When an O-on-S substitution (O_S) in SSe₂ in C2 is calculated with HSE06 hybrid DFT, the acceptor ionization energy (-1/0) is 1.84 eV, the (-1/0) CTL below the CBM is 0.21 eV, the (-2/-1) CTL above the VBM is 1.90 eV and the (-2/-1) CTL below the CBM is 0.15 eV.
When the Te self-interstitial (Teᵢ) in AgInTe₂ in I4̄2d is calculated with r²SCAN+rVV10 with HSE06 band edges, the (0/+1) CTL above the VBM is 0.19 eV and the donor ionization energy (0/+1) is 0.80 eV.
When a N-on-O substitution (N_O) in AuO₃Sb in C2/m (on the 8j site with fractional coordinates 0.13, 0.19, 0.33) is calculated with r²SCAN with HSE06 band edges (remark: The perfect crystal gains by a distortion that a defect or a carrier set off in another calculation, so it is probably unstable at 0 K, and these numbers are for the undistorted form), the acceptor ionization energy (-1/0) is 0.16 eV and the (-1/0) CTL below the CBM is 0.36 eV.
When an O-on-Sb substitution (O_Sb) in As₃SbSi₂Zn₂ in C2 is calculated with HSE06 hybrid DFT, the (-1/+1) CTL above the VBM is 0.98 eV and the (-1/+1) CTL below the CBM is 0.40 eV.
When a Pd vacancy (V_Pd) in GePdS₃ in C2/m is calculated with HSE06 hybrid DFT, the (-2/-1) CTL above the VBM is 1.32 eV and the (-2/-1) CTL below the CBM is 0.91 eV.
When an O vacancy (V_O) in Bi₂GeO₅ in Cmc2₁ (Wyckoff site 8b, x = 0.25, y = 0.01, z = 0.72) is calculated with DD-RSH-CAM (remark: further charges may be stable), the (0/+2) CTL above the VBM is 3.12 eV and the (0/+2) CTL below the CBM is 1.76 eV.
We ran HSE06 hybrid DFT on the O self-interstitial (Oᵢ) in O₆Sc₂W in P4₂/mnm (remark: further charges may be stable) and found that its (-2/0) CTL above the VBM is 2.18 eV and its (-2/0) CTL below the CBM is 1.75 eV.
When a Ti-on-Ta substitution (Ti_Ta) in Ba₃NaO₆Ta in R3̄c is calculated with HSE06 hybrid DFT, the (-1/+1) CTL above the VBM is 1.21 eV and the (-1/+1) CTL below the CBM is 3.71 eV.
We ran r²SCAN with HSE06 band edges on a H interstitial (Hᵢ) in Bi₂CaO₉Ta₂ in Cmc2₁ and found that its (-1/+1) CTL above the VBM is 3.61 eV and its (-1/+1) CTL below the CBM is 0.64 eV.
When the Zn self-interstitial (Znᵢ) in KP₃Zn₄ in R3̄m is calculated with r²SCAN with HSE06 band edges (remark: further charges may be stable), the (0/+2) CTL above the VBM is 0.68 eV and the (0/+2) CTL below the CBM is 0.52 eV.
When a F-on-O substitution (F_O) in As₂Ba₃O₈ in R3̄m (Wyckoff site 6c, atomic coordinates 0, 0, 0.33) is calculated with r²SCAN with HSE06 band edges, the (-1/+1) CTL above the VBM is 3.60 eV and the (-1/+1) CTL below the CBM is 2.68 eV.
When interstitial Ni in YAl3N4 in Cm is calculated with r²SCAN with HSE06 band edges (remark: further charges may be stable), the (+2/+3) CTL above the VBM is 0.39 eV, the (+2/+3) CTL below the CBM is 3.32 eV, the (+1/+2) CTL above the VBM is 1.25 eV, the (+1/+2) CTL below the CBM is 2.46 eV, the (0/+1) CTL above the VBM is 1.73 eV and the donor ionization energy (0/+1) is 1.98 eV.
When a N-on-S substitution (N_S) in CuS₇SiY₃ in P6₃ (Wyckoff site 6c, atomic coordinates 0.11, 0.58, 0.74) is calculated with DD-RSH-CAM, the (0/+1) CTL above the VBM is 0.82 eV, the donor ionization energy (0/+1) is 2.30 eV, the acceptor ionization energy (-1/0) is 0.93 eV and the (-1/0) CTL below the CBM is 2.19 eV.
When S vacancy in CuHg2BS4 in I-4 is calculated with r²SCAN with HSE06 band edges (remark: further charges may be stable), the (0/+2) CTL above the VBM is 0.30 eV and the (0/+2) CTL below the CBM is 0.96 eV.
When Li on Sr's site in Sr2GaSiP in P21/m (site 2e at 0.18 0.25 0.4) is calculated with DD-RSH-CAM, the acceptor ionization energy (-1/0) is 0.00 eV and the (-1/0) CTL below the CBM is 0.42 eV.
When a defect pair of a La-on-Zr substitution and an Al-on-Hf substitution (La_Zr–Al_Hf) in ordered Hf₀.₅Zr₀.₅O₂ in Pc (chemically ordered alloy) is calculated with PBE0 (remark: Al_Hf–La_Zr(0) can rearrange into a lower defect; the host may rearrange around Al_Hf–La_Zr(0); Al_Hf–La_Zr can rearrange into a lower defect), the (-2/0) CTL above the VBM is 1.93 eV.
When the Bi self-interstitial (Biᵢ) in BaBi₂O₆ in P3̄1m is calculated with HSE06 hybrid DFT, the (+1/+3) CTL above the VBM is 2.17 eV and the (+1/+3) CTL below the CBM is 0.65 eV.
We ran DD-RSH-CAM on F on O's site in Cd2P6O17 in P21/c (site 4e at 0.27 0.01 0.34) (remark: By its imaginary polar vibration the perfect crystal would distort at 0 K, and these numbers are for the undistorted form) and found that its (-1/+1) CTL above the VBM is 6.52 eV and its (-1/+1) CTL below the CBM is 3.04 eV.
When a Mg-on-Nd substitution (Mg_Nd) in BrMoNdO₄ in P1̄ (2i position, fractional coordinates 0.14, 0.13, 0.73) is calculated with r²SCAN with HSE06 band edges (remark: further charges may be stable; 4f levels left out), the acceptor ionization energy (-1/0) is 1.50 eV and the (-1/0) CTL below the CBM is 1.57 eV.
We ran r²SCAN with HSE06 band edges on Hf vacancy in Hf2ON2 in P1 (site 1a at 0.3 0.04 0.75) (remark: further charges may be stable) and found that its (-4/+2) CTL above the VBM is 1.32 eV and its (-4/+2) CTL below the CBM is 1.84 eV.
We ran DD-RSH-CAM on a H interstitial (Hᵢ) in AgSe₂Tm in P2₁2₁2₁ (remark: 4f levels left out) and found that its (-1/+1) CTL above the VBM is 1.40 eV and its (-1/+1) CTL below the CBM is 0.89 eV.
We ran HSE06 hybrid DFT on a C-on-P substitution (C_P) in As₃Be₂Ge₂P in C2 and found that its acceptor ionization energy (-1/0) is 0.04 eV and its (-1/0) CTL below the CBM is 1.29 eV.
When Er on the Hf site (Er_Hf) in Er₂HfS₅ in Pnma is calculated with r²SCAN with HSE06 band edges (remark: further charges may be stable; 4f levels left out), the acceptor ionization energy (-1/0) is 0.06 eV and the (-1/0) CTL below the CBM is 2.02 eV.
When a N-on-O substitution (N_O) in tetragonal HfO₃Sr (4a (0, 0, 0.25)) is calculated with HSE06 hybrid DFT (remark: The perfect crystal gains by a distortion that a defect or a carrier set off in another calculation, so it is probably unstable at 0 K, and these numbers are for the undistorted form), the (+2/+3) CTL above the VBM is 1.00 eV, the (+2/+3) CTL below the CBM is 4.72 eV, the acceptor ionization energy (-1/0) is 2.01 eV and the (-1/0) CTL below the CBM is 3.71 eV.